When Ti(OiPr)4 adsorbed on bare C54-TiSi2(001) (intact molecule, surface coverage 0.64 nm^-2) is calculated with r2SCAN+rVV10 (remark: not checked against measurements; the thin slab distorts; the surface is metastable, as it has a lower form), the Ead (negative values indicate attraction to the surface) is -3.88 eV. We ran r2SCAN+rVV10 on Ta(NtBu)(NEt2)3 adsorbed on β-Si3N4(0001) with 6.0 OH and 6.0 NH per nm² (intact molecule, surface coverage 0.67 nm^-2) (remark: not checked against measurements; the surface is metastable, as it has a lower form; at best metastable, as a reacted form is lower in r2SCAN+rVV10) and found that its Ead (negative values indicate attraction to the surface) is -1.22 eV. When SiH3(NMe2) adsorbed on bare Ge(100), with buckled dimers (p(2×2)) (intact molecule, surface coverage 0.78 nm^-2) is calculated with RPA@PBEsol//r2SCAN+rVV10 (remark: not checked against measurements), the Ead (negative values indicate attraction to the surface) is -1.27 eV. When NbCl₅ adsorbed on the amorphous SiO₂ surface carrying 4.1 OH per square nanometre (intact molecule, surface coverage 0.69 nm^-2) is calculated with ωB97M-V//r2SCAN+rVV10 (remark: the same calculation in r2SCAN+rVV10 missed its lab check; one small patch, and a learned potential made the glass; the surface is metastable, as it has a lower form), the Ead (negative values indicate attraction to the surface) is -1.15 eV. We ran RPBE//rev-vdW-DF2 on CH₃NC(CH₃)NCH₂ adsorbate on RuAl(100), Al-terminated (remark: the same calculation in rev-vdW-DF2 missed its lab check) and found that its adsorption energy, with more negative values meaning stronger binding is -2.34 eV and its formation energy relative to CH₄(g), NH₃(g) and H₂(g) is 4.44 eV. When SiH₃OC(CH₃)(CHC(CH₃)(O)) on Ir(111) is calculated with r2SCAN+rVV10//rev-vdW-DF2 (remark: the same calculation in rev-vdW-DF2 missed its lab check; a lower, chelated state may have been missed), the adsorption energy, with more negative values meaning stronger binding is -2.02 eV and the formation energy (gas-phase reference states: CH₄, H₂O, SiH₄, H₂) is 3.81 eV. When AlCl₃ on amorphous Al₂O₃ with fluorine at 7.2 per nm² (intact molecule, surface coverage 0.90 nm^-2) is calculated with RPA+rSE@PBEsol//r2SCAN+rVV10 (remark: not checked against measurements; one small patch, and a learned potential made the glass; counts from the monomer, though the vapour can be largely dimers; the surface is metastable, as it has a lower form; a bond of the surface opens), the Ead (negative values indicate attraction to the surface) is -1.84 eV. When HCl adsorbed at the bare (110) facet of GaAs (intact molecule, surface coverage 0.74 nm^-2) is calculated with RPA@PBEsol//r2SCAN+rVV10 (remark: not checked against measurements; at best metastable, as a reacted form is lower in r2SCAN+rVV10), the Ead (negative values indicate attraction to the surface) is -0.21 eV. We ran RPBE//rev-vdW-DF2 on N2H4 adsorbed on Ru(0001) precovered with 9.8 NH per nm² (1.02 nm² cell) (remark: the same calculation in rev-vdW-DF2 missed its lab check on clean surfaces; the layer rearranges into a higher form than its reference, and a lower one may exist) and found that its adsorption energy, with more negative values meaning stronger binding is 0.27 eV and its change in E_ads with respect to the pristine surface (positive = less strongly bound) is 1.05 eV. We ran optB88-vdW//rev-vdW-DF2 on CH3 adsorbed on Al-terminated θ-CuAl2(001) precovered with 10.9 O per nm² (1.46 nm² cell) (remark: the same calculation in rev-vdW-DF2 missed its lab check on clean surfaces; the surface itself rearranges; an adsorbed state may be short-lived; the layer has a lower arrangement that the search missed; may include a further rebuilding of the surface) and found that its adsorption energy, with more negative values meaning stronger binding is -2.84 eV and its change in E_ads with respect to the pristine surface (positive = less strongly bound) is -0.54 eV. When SiCl₄ adsorbed on TiN(111) with a full monolayer of NH at the next N lattice sites (intact molecule, surface coverage 1.08 nm^-2) is calculated with rev-vdW-DF2 (remark: not checked against measurements; an idealized termination), the Ead (negative values indicate attraction to the surface) is -0.35 eV. We ran RPA@PBEsol//r2SCAN+rVV10 on SiMe3(OMe) adsorbed on Si(100)-(2×1), with one H on each dimer atom (intact molecule, surface coverage 0.85 nm^-2) (remark: not checked against measurements) and found that its Ead (negative values indicate attraction to the surface) is -0.25 eV.